DFT results

Formula; Space group; Case; Method; Remark; Result
Cd2InO6Ta; R3, no. 146; non-spin-polarized; DFT (r2SCAN); -; E_form -2.08 eV atom⁻¹
In2S2Se; Fddd, no. 70; chlorine replacing sulfur (Cl_S); a hydrogen-like model (on r2SCAN's band mass); a hydrogen-like estimate; "dopant donor ionisation energy from the conduction-band edge 0.01 eV; deepest defect energy level (above the VBM or below the CBM, whichever is closer) 0.01 eV"